Compound & Symmetry & Method & Result \\
\hline
Hf4CuGa & P4/mcc & DFT-r2SCAN & Fermi-level density of states g(EF) in the presence of SOC 1.04 per eV per atom \\
LuNiSi3 & Cmmm & DFT-r2SCAN & PDOS(EF) of lutetium 5d orbitals per eV per atom of Lu 0.41; PDOS(EF) of lutetium 4f orbitals per eV per atom of Lu 0.003; PDOS(EF) of nickel 3d orbitals per eV per atom of Ni 0.21; PDOS(EF) of silicon 3p orbitals per eV per atom of Si 0.13 \\
Sc3Au4Si2 & C2/m & DFT-r2SCAN & Fermi-level density of states g(EF) in the presence of SOC 0.38 per eV per atom \\
Fe5Co3 & #123 & DFT-r2SCAN & average Bader volume of Fe 11.1 Å^3; average Bader volume of Co 11.9 Å^3 \\
Rb2ZnSbH & #11 & r²SCAN+rVV10 & enthalpy of formation -0.4 eV atom⁻¹ \\
TiV2Co & Immm & DFT-r2SCAN & net magnetization 0.2 μB/atom \\
Ra2PdH6 & #64 & r²SCAN shifted to the HSE06 gap & E_onset (direct absorption, α = 1/μm) 2.88 eV; calculated absorption edge offset above Eg 0.02 eV; E_onset (direct absorption, α = 10/μm) 2.97 eV; optical absorption coefficient for vertical transitions at a wavelength of 589 nm 0.00 per μm; theoretical maximum power conversion efficiency of a 0.5 μm thick solar cell from direct absorption 5.9 % \\
Ni3Rh & #139 & DFT-r2SCAN & cell volume per atom 12 A^3/atom \\